Computed values

Task: estimate the PBE+D3(BJ) result for ordered MoS1.75Se0.25 (Cm).
Answer: density 5.410 g cm⁻³, average nearest-neighbour interatomic distance 2.408 Å, a 24.95 Å, b-axis length 3.164 Å, cell length c 5.477 Å and β angle of the conventional unit cell 102.7 °

Q: What does EAM (force field) give for ordered W0.25Mo0.75 (P2/m) (under biaxial strain of -1.5% in the (001) plane)?
A: The E(ε) − E(0) is 10.95 meV/atom and the mean in-plane stress (negative in compression) is -7.509 GPa.